Simulation summary

compound; symmetry; functional; result
BaCdScF7; Cmcm, No. 63; r2SCAN+SOC; "valence spin splitting 0.00 meV; valence spin splitting coefficient α 0.00 eV Å; conduction spin splitting 0.00 meV; conduction spin splitting coefficient α 0.00 eV Å"
LiBa2CuAs2; P-6m2, No. 187; r2SCAN+rVV10; "hole mass (in the ab plane) 0.24 m_e; hole mass (along c) 1.3 m_e"